Computed values

[rev-vdW-DF2] HCO adsorbed on the Cu (111) facet: nearest-neighbour C_ads–Cu_surf distance = 1.93 Å, nearest-neighbour O_ads–Cu_surf distance = 2.13 Å, intramolecular C–H bond length of the adsorbed species = 1.12 Å, intramolecular C–O bond length of the adsorbed species = 1.24 Å